Calculated properties

According to DD-RSH-CAM, a Mn dopant on a Sb site in stibnite Sb2S3 (Pnma) (substitutional on Wyckoff letter c (multiplicity 4), sulfur coordination number 5, mean neighbour distance 2.70 Å) (remark: this charge state isn't settled) has a minimum Mn–S interatomic distance in charge state +1 of 2.54 angstrom, an off-center distance of the Mn dopant, charge state +1 of 0.25 angstrom, a minimum Mn–S interatomic distance in charge state -1 of 2.49 angstrom, an off-center distance of the Mn dopant, charge state -1 of 0.29 angstrom, a minimum Mn–S interatomic distance in charge state -3 of 2.48 angstrom and an off-center distance of the Mn dopant, charge state -3 of 0.10 angstrom.